SnHgAg<sub>2</sub>Se<sub>2</sub>S<sub>2</sub> (Pc) by hybrid DFT (HSE06) -> total magnetic moment per atom 0.0 μ_B/atom
Ca3Al2O6 (R3c) by DFT (r2SCAN) -> total magnetic moment per atom 0.0 μ_B/atom
OsEu<sub>2</sub>H<sub>5</sub> (I4mm) by DFT (r2SCAN) -> shear modulus μ 34 GPa, Young's modulus (Y) 85 GPa
ordered Mg<sub>0.25</sub>Zn<sub>0.75</sub>O (0 1 0) (Pmn2<sub>1</sub>) by the study of adsorption in HSE06+D4 (starting from r²SCAN's structures) (remark: at this coverage) -> ΔE<sub>ads</sub> of H (HSE06-D4) 0.317 eV
BaAs<sub>2</sub>F<sub>12</sub> (0 0 1) (P-4m2) by r²SCAN+rVV10 -> electron affinity at the semilocal level 4.33 eV, ionization potential (semilocal DFT) 11.00 eV
ZnAg<sub>2</sub>GeTe<sub>4</sub> (I-4) by derived from HSE06, and from the study of doping limits (r²SCAN+rVV10, against HSE06's band edges) -> separation of the n-type and p-type Fermi-level pinning energies 0.53 eV
In<sub>24</sub>Al<sub>7</sub>BiP<sub>32</sub> (P-43m, no. 215) by r²SCANh -> V/N 25 A^3/atom
Co<sub>9</sub>Zr<sub>2</sub>Th (R-3m) by DFT (r2SCAN) -> V/N 14 A^3/atom